Calculated properties

With EAM (force field), we obtain for Pt2Pd2Co3Ni (C2/m) a bulk modulus B_0 of 216 GPa.

Calculations on Ca2MgGa3 (R-3m) with PBEsol yield a bulk modulus B_0 of 48 GPa.

With PBEsol, we obtain for HfZr3Zn2In2 (I4mm) a bulk modulus B_0 of 109 GPa.

With PBEsol, we obtain for Ti2ZnAl (I4/mmm) a bulk modulus B_0 of 120 GPa.

Calculations on Cu2AlGaTe4 (I-4) with PET-OMAD-S (machine-learned potential) yield a bulk modulus B_0 of 54 GPa.

With PBEsol, we obtain for Cd5SSe2Te2 (R3m) a bulk modulus B_0 of 48 GPa.

Calculations on AgGeBi (P3m1) with PBEsol yield a bulk modulus B_0 of 68 GPa.

Calculations on Hf3TaP4 (P3m1) with SevenNet-l3i5 (machine-learned potential) yield a bulk modulus B_0 of 151 GPa.

Calculations on Ga2Al2As3Sb (R3m) with PBEsol yield a bulk modulus B_0 of 65 GPa.

With PBEsol, we obtain for Ba2SrMgS4 (Cmmm) a bulk modulus B_0 of 47 GPa.

With PBEsol, we obtain for In2Ga2SbAs3 (P4mm) a bulk modulus B_0 of 56 GPa.

With PBEsol, we obtain for MgSi4 (I4/m) a bulk modulus B_0 of 82 GPa.

Calculations on Nb2Pd3 (Immm) with MACE-MPA-0 (machine-learned potential) yield a bulk modulus B_0 of 179 GPa.

Calculations on LiNbO3-type MgSiO3 with PET-OMAD-S (machine-learned potential) yield a bulk modulus B_0 of 231 GPa. When MgSiO3 (perovskite) is measured, the bulk modulus is 264 GPa (single crystal, adiabatic, aggregate average, Brillouin spectroscopy).

With MACE-MPA-0 (machine-learned potential), we obtain for MgHgTe2 (Amm2) a bulk modulus B_0 of 21 GPa.

Calculations on ordered AlP0.8As0.2 (I-4m2) with PET-OMat-S (machine-learned potential) yield a bulk modulus B_0 of 79 GPa.